amorphous InGaZnO4, metal with a share of the trapped electrons at interstitial H (charge -1; with two electrons trapped on metals)
functional: HSE06 ΔSCF on r²SCAN geometries
remark: not checked against measurements; a learned potential made the glass; without the cell's charged background, about 0.2 eV higher per unit of positive charge; some sites may ionize in a larger cell; some sites aren't minima in HSE06; most sites include a lasting rearrangement of the glass; most sites are probably less stable than at charge +1
In 3d BE shift vs. the defect-free film's In mean (average of the 14 sites with 5 O as bonded neighbors): -0.56 eV
mean Zn 2p core-level binding-energy shift over 23 Zn sites (relative to the Zn mean in the defect-free film): -0.20 eV
Zn 2p binding energy minus its mean value in the defect-free film (minimum over 23 Zn sites): -1.06 eV
Zn 2p core-level shift (CLS) from the mean Zn 2p BE of the defect-free film, maximum across the 23 sites that are Zn: 0.26 eV
Zn 2p BE shift vs. the defect-free film's Zn mean (average of the 19 sites with 3 O as bonded neighbors): -0.25 eV
Zn 2p BE shift vs. the defect-free film's Zn mean (average of the 3 sites with 4 O as bonded neighbors): -0.03 eV